crystal & space group & theory & heat of formation [eV/atom] \\
\hline
MgTiW(PO₄)₃ & Cc, No. 9 & r²SCAN+U & -2.63 \\
KLiCeI₅ & C2/c, No. 15 & r²SCAN+U & -1.61 \\
LiEuCu₂F₈ & I422, No. 97 & r²SCAN & -2.75 \\
NaHgGaF₆ & P3̄1c, No. 163 & r²SCAN & -2.50 \\
Ba₃MgGe₂ & Ibam, No. 72 & r²SCAN & -0.57 \\
La₇AsCl₁₂ & R3̄, No. 148 & r²SCAN+rVV10 & -2.43 \\
MgHfNi₄ & F4̄3m, No. 216 & r²SCAN & -0.38 \\
CsKPbSe₂ & C2/m, No. 12 & r²SCAN+rVV10 & -1.01 \\
Fe₅Ni₄ & I4/mmm, No. 139 & r²SCAN & -0.05 \\
C₂₄H₃₂N₈O₆S₂ & P1̄, No. 2 & r²SCAN+rVV10 & -0.18 \\
Cs₂Cu₂PdBr₆ & C2/m, No. 12 & r²SCAN+rVV10 & -1.01 \\
Nb2RhPt & I4/mmm & r²SCAN & -0.61 \\
Ba2ScTeO6 & Fm-3m & r²SCAN & -2.66 \\
Ca₂AuGe₃ & Fddd, No. 70 & r²SCAN & -0.67 \\
Sc₃Ru₂Ge & P4/mmm, No. 123 & r²SCAN & -0.70 \\
HfOsSi & Ima2, No. 46 & r²SCAN & -0.91 \\
V4O7F5 & P1 & r²SCAN+U & -2.56 \\
SrZnSi & P6₃/mmc, No. 194 & r²SCAN & -0.51 \\
Rh₂Pt₆In & P4₂/mnm, No. 136 & r²SCAN & -0.17 \\
HfPt₇Si₂ & I4/mmm, No. 139 & r²SCAN & -0.95 \\
LaAuZn₂ & F4̄3m, No. 216 & r²SCAN & -0.43 \\
Ca₃Cu₆Zn₂ & Im3̄m, No. 229 & r²SCAN & -0.14 \\
ZnVF₆ & P1̄, No. 2 & r²SCAN+U & -2.87 \\
C₆H₃KN₂O₄ & Cc, No. 9 & r²SCAN+rVV10 & -0.66 \\
Cs2ZnH4 & Pnma & r²SCAN & -0.34 \\
Fr₂NiH₄ & P4₂/mnm, No. 136 & r²SCAN & -0.21 \\
BaIr2As2 & C2/c & r²SCAN & -0.73 \\
MgRh₄B₄ & P4₂/nmc, No. 137 & r²SCAN & -0.42 \\
Ca₄InBi & P4/mmm, No. 123 & r²SCAN & -0.68 \\
CsK2AsF6 & P21/c & r²SCAN & -2.64 \\
PdPt₁₂Cu₃ & P4/mmm, No. 123 & r²SCAN & -0.12 \\
Co₂Ni₅Rh & Pbam, No. 55 & r²SCAN & 0.00 \\